Simulation summary

crystal; symmetry; system; functional; enthalpy of formation [eV atom⁻¹]; experiment
triclinic PbGe₁₂Si₁₁O₄₈; #1; -; r²SCAN; -2.26; -
monoclinic Ag₂MoO₅; #15; -; r²SCAN+U; -1.00; -
hexagonal Sr₃Sc₄Zn₁₀; #187; -; GGA-PBEsol; -0.32; -
trigonal GeSi₁₉C₂₀; #156; -; r²SCAN+rVV10; -0.29; -
tetragonal Sr₂MgN₂; #139; -; r²SCAN+rVV10; -0.69; -
monoclinic Tl₂W₂O₇; #14; -; r²SCAN; -2.00; -
monoclinic Al₅P₃Te₃; #9; -; r²SCAN; -0.61; -
Pd2Sc2O7; Fd-3m; -; r²SCAN; -2.06; -
tetragonal Sc₃Co₂C₃; #139; -; r²SCAN; -0.37; -
triclinic La₃GdW₆O₂₄; #1; -; r²SCAN; -2.86; -
tetragonal Co₂Ni₅Al; #123; -; r²SCAN; -0.20; -
orthorhombic LaIrSe₃; #62; -; r²SCAN; -1.33; -
triclinic Bi₈In₃IrTa₃SbO₂₈; #1; -; HSE; -1.67; -
Ba2AuBi; Fm-3m; -; r²SCAN+rVV10; -1.03; -
trigonal Mg₃Be₆Ga₈Al₂N₁₆; #164; -; r²SCAN; -0.88; -
InTiTe2; R-3m; -; r²SCAN+rVV10; -0.57; -
monoclinic Yb₂TaN₃; #15; -; r²SCAN; -1.47; -
rhombohedral YCu₄P₂; #166; -; r²SCAN; -0.56; -
hexagonal AlTaN₂; #194; -; r²SCAN; -1.39; -
orthorhombic NiPd₃Hg₂Al₃; #38; -; r²SCAN; -0.60; -
zincblende beryllium oxide; -; spin-restricted; r²SCAN; -2.97; BeO (P63mc): formation enthalpy = -3.103 eV/atom (298 K)
LiY7Ir16O48; P31m; -; r²SCAN; -1.57; -
monoclinic Ba₂BeSiO₂N₂; #5; -; r²SCAN+rVV10; -2.17; -
monoclinic FeIrP₆; #12; -; r²SCAN; -0.51; -